Computed values

rock-salt hafnium nitride, +2.4% biaxial strain in the (111) plane
functional: SCAN
DOS near EF (about ±0.2 eV): 0.293 states/eV per atom
Fermi-surface average of vF: 11.05 10⁵ m/s

In₂GaAlSe₆ (space group R3)
functional: SevenNet-l3i5 (machine-learned potential)
V/N: 24.2 Å^3/atom

Au₂In₃ (space group C2/m), on the lattice of Cu2In3
functional: PBEsol
DOS near EF (about ±0.2 eV): 0.330 states/eV per atom

Nb₄C₃N (space group P-6m2)
functional: LAK
DOS near EF (about ±0.4 eV): 0.610 states/eV per atom

TaAu₇ (space group Im-3m)
functional: EAM (force field)
V/N: 17.6 Å^3/atom

In₃AlSb₂As₂ (space group C2), -0.8% biaxial strain in the (100) plane
functional: PBEsol
strain energy Es: 1.056 meV per atom
average in-plane stress (tensile positive): -0.594 GPa

HfPb5C3Ge3 (space group P3m1), at 4 GPa
functional: PBE
DOS near EF (about ±0.4 eV): 0.441 states/eV per atom

Y₃InP₄ (space group Pm-3m)
functional: PET-MAD-S 1.6 (machine-learned potential)
V/N: 22.7 Å^3/atom

VW₄N₅ (space group P-6m2), -2.25% biaxial strain in the (0001) plane, other dimensions held
functional: PET-OMAD-S (machine-learned potential)
strain energy Es: 25.43 meV per atom
average in-plane stress (tensile positive): -19.63 GPa

InGaN₂ (space group P3m1), P3m1 order with 38% unlike pairs
functional: PBEsol
V/N: 13.4 Å^3/atom

Pb₂ZrSnO₆ (space group P4/mmm)
functional: SevenNet-l3i5 (machine-learned potential)
ΔHf: -1.88 eV per atom

BaSrHf₂O₆ (space group P4/mmm), +2% uniaxial strain along [110]
functional: LDA
remark: doubtful: the cells may differ in a second way, such as a distortion that only some of them made, so their differences needn't come from the stated change
average electron effective mass: 0.48 m_0